Computed values

substitutional P on Al sites at the IrAl(110)/TaN(0001) interface (WC-type TaN, Ta-terminated) (most stable solute position, Γ = 1/1.14 atoms/nm², 9:16 interface supercell, twisted by 5.9°, TaN lattice strained -0.4% and -4.2%) was studied in DFT (r2SCAN) (remark: an idealized interface, with no sites tried inside the TaN), where its shortest P-Ir distance from the solute equals 2.38 Å, its shortest P-Ta distance from the solute equals 2.49 Å, its shortest P-Al distance from the solute equals 3.00 Å, its Bader charge of the P solute equals -0.38 e and its Voronoi volume of the P solute equals 13.7 Å³.
the pre-reactive complex for the protonolysis reaction Nb(CH3O)F4 + CH3OH → Nb(CH3O)2F3 + HF in the gas phase (spin-zero state) was studied in ωB97X-D3(BJ), where its Nb-F distance (bond that the reaction breaks) equals 1.90 Å, its Nb-F Mayer bond order (bond that the reaction breaks) equals 0.84, its H-O distance (bond that the reaction breaks) equals 0.97 Å, its H-O Mayer bond order (bond that the reaction breaks) equals 0.93, its Nb-O distance (bond that the reaction forms) equals 2.28 Å and its Nb-O Mayer bond order (bond that the reaction forms) equals 0.32.